DFT results

## RuSr$_{3}$O$_{6}$(21$\bar{3}$4) (R$\bar{3}$, no. 148), top layer Sr, then SrO$_{6}$, Sr and 2 Ru
r2SCAN results
vacuum work function: 4.15 eV

## SnMn(10$\bar{1}$0) (P6/mmm, no. 191), top layer SnMn, then Sn
r2SCAN results
vacuum work function: 4.24 eV

## Hf3TiSb2 (Immm), (101) surface, ending in half a plane of Hf over Sb
r2SCAN results
vacuum work function: 4.14 eV

## GaPt$_{2}$Ti$_{2}$Sb(112) (I$\bar{4}$2d, no. 122), top layer GaSb, then 2 Pt
r2SCAN results
vacuum work function: 4.85 eV

## YSc2Mg6 (P6/mmm), (10-10) surface, ending in ScMg2 over YMg2
r2SCAN results
vacuum work function: 3.84 eV

## Zr$_{3}$CN$_{2}$(10$\bar{1}$1) (P$\bar{3}$m1, no. 164), top layer N, then Zr and N
r2SCAN results
vacuum work function: 3.28 eV

## RuSbTe (P21), (001) surface, ending in Te over Sb
r2SCAN results
vacuum work function: 4.56 eV

## PdLi$_{2}$(10$\bar{1}$1) (P6/mmm, no. 191), top layer Li, then Pd
r2SCAN results
vacuum work function: 3.19 eV

## SnBeSb$_{2}$(101) (I$\bar{4}$2d, no. 122), top layer Sn, then Sb
r2SCAN+rVV10 results
vacuum work function: 4.66 eV

## Ca2Cu6P5 (I4/mmm), (001) surface, ending in half a plane of P over Ca
r2SCAN results
vacuum work function: 3.90 eV

## Cr$_{2}$VC$_{2}$(001) (Cmcm, no. 63), top layer Cr, then C
r2SCAN results
vacuum work function: 4.10 eV

## Pd$_{2}$BaSb$_{2}$(101) (I4/mmm, no. 139), top layer half a layer of Ba, then Pd
r2SCAN+rVV10 results
vacuum work function: 2.63 eV

## Cu$_{3}$AsSe$_{2}$S$_{2}$(001) (Fmm2, no. 42), top layer half a layer of Se, then As
r2SCAN results
vacuum work function: 5.62 eV

## PdSn2 (I41/acd), (101) surface, ending in Sn over Pd
r2SCAN results
vacuum work function: 4.39 eV

## NiTbGe$_{3}$(010) (Cmmm, no. 65), top layer 2 Ge, then Ni
r2SCAN results
vacuum work function: 5.26 eV

## IrNdSi(111) (P2$_{1}$3, no. 198), top layer Ir, then 3 Si
r2SCAN results
vacuum work function: 4.14 eV

## InCuHo(10$\bar{1}$0) (P$\bar{6}$2m, no. 189), top layer half a layer of InCuHo, then In
r2SCAN results
vacuum work function: 3.97 eV

## RuCo$_{3}$(10$\bar{1}$1) (P$\bar{6}$m2, no. 187), top layer Co, then Ru
r2SCAN results
vacuum work function: 4.64 eV

## Nb5Ga (Cmmm), (110) surface, ending in Ga over Nb
r2SCAN results
vacuum work function: 4.44 eV

## Fe$_{2}$W(0001) (P6$_{3}$/mmc, no. 194), top layer W, then Fe
r2SCAN results
vacuum work function: 4.55 eV

## Co$_{4}$Fe$_{3}$Si(101) (I4/mmm, no. 139), top layer Co, then Si
r2SCAN results
vacuum work function: 4.17 eV

## In$_{3}$RhBa(110) (Cmmm, no. 65), top layer In, then Ba
r2SCAN results
vacuum work function: 3.42 eV

## SmAuSn (P63mc), (0001) surface, ending in Au over Sn
r2SCAN results
vacuum work function: 4.87 eV

## Bi$_{2}$Pd$_{2}$Sr(101) (P4/nmm, no. 129), top layer Sr, then PdBi
r2SCAN+rVV10 results
vacuum work function: 3.26 eV

## NdNiAl4(112) surface (No. 63), Al-terminated, with Ni beneath
r2SCAN results
vacuum work function: 4.12 eV

## NdAuSn (P63mc), (10-12) surface, ending in half a plane of Au over Sn and 2 Nd
r2SCAN results
vacuum work function: 3.37 eV

## Zn$_{5}$V$_{4}$(110) (I4/mmm, no. 139), top layer 3 Zn, then V$_{2}$Zn
r2SCAN results
vacuum work function: 4.36 eV

## YNi6Si4 (P-6m2), (0001) surface, ending in YNi3Si over Ni3Si3
r2SCAN results
vacuum work function: 4.02 eV

## InCu$_{2}$Sm(100) (Fm$\bar{3}$m, no. 225), top layer SmIn, then 2 Cu
r2SCAN results
vacuum work function: 3.51 eV

## Sr$_{15}$Ba(001) (P4/mmm, no. 123), top layer 2 Sr, then 2 Sr, 2 Sr, 2 Sr, 2 Sr, 2 Sr and 2 Sr
r2SCAN results
vacuum work function: 2.58 eV

## Rh$_{3}$ScB(111) (Pm$\bar{3}$m, no. 221), top layer half a layer of B, then ScRh$_{3}$
r2SCAN results
vacuum work function: 4.81 eV

## Ti2FeSi2 (C2/m), (001) surface, ending in Ti over Si
r2SCAN results
vacuum work function: 3.87 eV